Simulation summary

LAK ΔSCF on r²SCAN geometries gives an O atom (neighbours Ga at 1.82 Å (which has 4 O), Zn at 1.92 Å (4 O), In at 2.14 Å (6 O); 3.97 Å from the defect) at interstitial H (charge -1; as H on metal; nearest metals Zn at 1.7 Å, In at 1.8 Å, Zn at 2.9 Å, In at 3.2 Å and Ga at 3.3 Å) in low-density non-crystalline InGaZnO<sub>4</sub> (mass density 4.75 g/cm³) (remark: not checked against measurements; a learned potential made the glass; usually not the lowest form at this charge; without the cell's charged background, about 0.2 eV higher per unit of positive charge) a core-level O 1s binding-energy shift (relative to its element's mean in the defect-free film) of -0.61 eV.